Computed values

With r2SCAN, we obtain for a Σ19(116) molybdenum grain boundary containing an interstitial oxygen impurity at site 2 an average segregation energy per defect of -2.37 eV, a γGB of 0.91 J m⁻², an excess volume of 0.385 angstrom and a RA product of 0.926 fΩ m².
Calculations on a -2%-strained copper (111) surface with adsorbed O atoms with the mean of r2SCAN and BEEF-vdW yield an adsorption energy E_ads of O at 1/4 monolayer of -1.42 eV, an E_ads(O) from 1/4 to 1/2 ML of -0.05 eV, a differential O adsorption energy from 1/2 to 1 ML of 1.37 eV, an adsorption-induced work-function shift ΔΦ at θ = 1/4 ML of 1.05 eV, a frequency of the oxygen vibration normal to the surface at 1/4 ML coverage of 482 cm^-1 and a ΔE for exchanging the top two layers in the presence of oxygen of 0.00 eV/atom.
Calculations on Ru (10-12) GB with O_i (site 1) + C_Ru (loose site) + S_Ru (tight site) with LDA (CP2K, on a learned potential's structure) yield a RA product of 1.066 fΩ m².
With kinetic Monte Carlo on BEEF-vdW (VASP), we obtain for the monolayer Pt/Ru(0001) surface with oxygen adsorbed from 1000 L of O₂ at 450 K an oxygen coverage of 0.00 ML.
With the mean of r2SCAN and BEEF-vdW, we obtain for O₂ on bare (111)-oriented iridium an O₂ dissociation activation energy Ea of 0.00 eV, a dissociative adsorption energy of O₂ of -3.11 eV and a surface work function (WF) before interaction with the incident O₂ of 5.63 eV.
With a tunnelling model on HSE06 + spin-orbit coupling, we obtain for the Si/amorphous Ti₀.₃₃Si₀.₆₇ interface (sample 4) with Ga in place of Si at site 3 of layer 1 (neighboring atoms: 1 Ti and 3 Si) a log10 of the specific contact resistance in Ω cm² of -8.93.
With ωB97M-V (PySCF), we obtain for C₂F₄ release from F₃Si-CF₂CF₃ an activation energy Ea of 1.829 eV.
With r2SCAN, we obtain for the C-doped Mo Σ17(334) grain boundary (interstitial site 1) an average segregation energy per defect of -2.04 eV, a γGB of 0.91 J m⁻², an excess volume of 0.351 angstrom and a RA product of 0.853 fΩ m².